First-principles data

Calculations on anatase TiO2 in I41/amd with rSCAN (remark: doubtful: it includes the strain energy of another functional's geometry) yield an energy relative to the Pbcn structure of -7.83 meV/atom.
With PET-OMat-S (machine-learned potential), we obtain for CaCo2Ga2 in I4/mmm (on the lattice of CaCo2Si2) a bulk modulus of 138 GPa.
Calculations on ordered Mg0.5Cd0.5Se in No. 123 with WC yield a density of states within about 0.2 eV of the Fermi level of 0.137 states/eV per atom.
Calculations on C20H14S2 in P21/c (at 3 GPa) with HSE06+D3 yield a longest distance from C to its first shell of neighbours of 1.477 Å and a change in volume of -14.80 %.